First-principles data

| Compound | Symmetry | lab value | Theory | Result |
|---|---|---|---|---|
| monoclinic ScMgHf14C8N8 | No. 6 | - | r2SCAN meta-GGA | mass per unit volume 12.01 g/cm³; energy of cohesion 7.59 eV per atom; DOS at EF 0.153 per eV per atom |
| triclinic Ba15Sr8EuAs16 | No. 1 | - | r2SCANh | mass per unit volume 4.15 g/cm³; formation energy with respect to competing phases 49 meV atom⁻¹ |
| tetragonal TiSn2O4 | No. 135 | - | r2SCAN+U | mass per unit volume 5.36 g/cm³; formation energy with respect to competing phases 23 meV atom⁻¹ |
| tetragonal Ni7Si | No. 123 | - | r2SCAN meta-GGA | mass per unit volume 8.69 g/cm³; formation energy with respect to competing phases 17 meV atom⁻¹; energy of cohesion 4.86 eV per atom; DOS at EF 0.87 per eV per atom |
| cubic CuAuBe4 | No. 216 | - | r2SCAN meta-GGA | mass per unit volume 8.37 g/cm³; energy of cohesion 3.93 eV per atom; DOS at EF 0.127 per eV per atom |
| Mg2SnS4 | Pnma | density 3.237 g/cm³ (orthorhombic, single crystal, calculated from X-ray cell) | r2SCAN meta-GGA | mass per unit volume 3.22 g/cm³; formation energy with respect to competing phases 10 meV atom⁻¹; energy of cohesion 3.78 eV per atom |
| orthorhombic CdV2O4(OH)2 | No. 62 | - | r2SCAN meta-GGA | mass per unit volume 4.59 g/cm³; formation energy with respect to competing phases 32 meV atom⁻¹; energy of cohesion 4.87 eV per atom |
| hexagonal Ca2BiI | No. 194 | - | r2SCAN+rVV10 | mass per unit volume 4.90 g/cm³; energy of cohesion 3.46 eV per atom |
| orthorhombic Sc3Zr6Ga2Ge6Te | No. 59 | - | r2SCAN+rVV10 | mass per unit volume 6.56 g/cm³; formation energy with respect to competing phases 29 meV atom⁻¹; energy of cohesion 5.46 eV per atom; DOS at EF 0.39 per eV per atom |
| tetragonal Li8PbHg4Sn3Te16 | No. 115 | - | r2SCAN+rVV10 | mass per unit volume 5.54 g/cm³; formation energy with respect to competing phases 38 meV atom⁻¹; energy of cohesion 2.70 eV per atom |
| 2H-NbS2 | No. 194 | density 4.41 g/cm³ (hexagonal) | optB86b-vdW | mass per unit volume 4.58 g/cm³; formation energy with respect to competing phases -1 meV atom⁻¹; DOS at EF 0.92 per eV per atom |
| Cu2SbTe2 | Pnma | - | r2SCAN meta-GGA | mass per unit volume 6.23 g/cm³; formation energy with respect to competing phases 12 meV atom⁻¹; energy of cohesion 3.05 eV per atom; DOS at EF 0.50 per eV per atom |
| triclinic Cr8V3O18 | No. 1 | - | HSE06 hybrid DFT | mass per unit volume 4.96 g/cm³; formation energy with respect to competing phases 42 meV atom⁻¹ |
| triclinic CaPbBi2Mn4Al2O16 | No. 1 | - | r2SCAN+U+rVV10 | mass per unit volume 6.31 g/cm³; formation energy with respect to competing phases 26 meV atom⁻¹ |
| ZnO | F-43m | ZnO (hexagonal, P63mc): density 5606 kg/m³, or 5.606 g/cm³ (293 K); ZnO (wurtzite, P63mc): cohesive energy 3.76 eV per atom | r2SCAN+rVV10 | mass per unit volume 5.76 g/cm³; formation energy with respect to competing phases 9 meV atom⁻¹; energy of cohesion 3.90 eV per atom |
| Cu16SiB15PSe31 | P1 | - | r2SCANh | mass per unit volume 5.62 g/cm³ |
| monoclinic InSbO4 | No. 14 | InSbO4 (monoclinic): density 6.89 g/cm³ | r2SCAN meta-GGA | mass per unit volume 6.81 g/cm³; formation energy with respect to competing phases -102 meV atom⁻¹; energy of cohesion 4.44 eV per atom |
| rhombohedral NaCa3Sn8P8 | No. 166 | - | r2SCAN meta-GGA | mass per unit volume 4.60 g/cm³; energy of cohesion 3.56 eV per atom; DOS at EF 0.086 per eV per atom |
| triclinic Nb4O7 | No. 2 | - | r2SCAN meta-GGA | mass per unit volume 5.04 g/cm³; formation energy with respect to competing phases 90 meV atom⁻¹; energy of cohesion 6.76 eV per atom |
| SnV2O6 | P-31m | - | r2SCAN meta-GGA | mass per unit volume 5.62 g/cm³; formation energy with respect to competing phases 52 meV atom⁻¹; energy of cohesion 5.62 eV per atom; DOS at EF 0.05 per eV per atom |
| monoclinic Fe(NO3)2 | No. 14 | - | r2SCAN+U+rVV10 | mass per unit volume 3.04 g/cm³; formation energy with respect to competing phases 16 meV atom⁻¹ |
| monoclinic Li2MgB4C4 | No. 13 | - | r2SCAN+rVV10 | mass per unit volume 2.33 g/cm³; formation energy with respect to competing phases 9 meV atom⁻¹; energy of cohesion 5.89 eV per atom |
| tetragonal K2TaNiAs2 | No. 115 | - | r2SCAN+rVV10 | mass per unit volume 4.52 g/cm³; formation energy with respect to competing phases 88 meV atom⁻¹; energy of cohesion 4.02 eV per atom; DOS at EF 0.57 per eV per atom |
| monoclinic Ba8O(O2)7 | No. 12 | - | r2SCAN meta-GGA | mass per unit volume 5.63 g/cm³; formation energy with respect to competing phases 3 meV atom⁻¹; energy of cohesion 4.70 eV per atom |
| trigonal Ti7InAl2B8Sb | No. 156 | - | r2SCAN meta-GGA | mass per unit volume 4.97 g/cm³; formation energy with respect to competing phases 75 meV atom⁻¹; energy of cohesion 5.77 eV per atom; DOS at EF 0.27 per eV per atom |
| Sc5SiSb4 | Cmcm | - | r2SCAN meta-GGA | mass per unit volume 5.12 g/cm³; formation energy with respect to competing phases 56 meV atom⁻¹; energy of cohesion 4.50 eV per atom; DOS at EF 0.26 per eV per atom |
| rhombohedral KGa9Sn2O16 | No. 166 | - | r2SCAN meta-GGA | mass per unit volume 5.53 g/cm³; energy of cohesion 4.78 eV per atom |
| trigonal NiAg2In6 | No. 164 | - | r2SCAN meta-GGA | mass per unit volume 7.94 g/cm³; formation energy with respect to competing phases 8 meV atom⁻¹; energy of cohesion 2.85 eV per atom; DOS at EF 0.36 per eV per atom |
| monoclinic Ba7Ca8PbO16 | No. 6 | - | r2SCAN0 | mass per unit volume 5.19 g/cm³; formation energy with respect to competing phases 90 meV atom⁻¹ |
| rhombohedral KZr3P2S2 | No. 166 | - | r2SCAN meta-GGA | mass per unit volume 4.42 g/cm³; energy of cohesion 5.48 eV per atom; DOS at EF 0.412 per eV per atom |
| monoclinic Co2GeAs3 | No. 4 | - | r2SCAN meta-GGA | mass per unit volume 7.55 g/cm³; formation energy with respect to competing phases 23 meV atom⁻¹; energy of cohesion 3.86 eV per atom; DOS at EF 0.04 per eV per atom |
| tetragonal NiNb2O6 | No. 136 | - | r2SCAN meta-GGA | mass per unit volume 5.58 g/cm³; formation energy with respect to competing phases 29 meV atom⁻¹; energy of cohesion 6.36 eV per atom |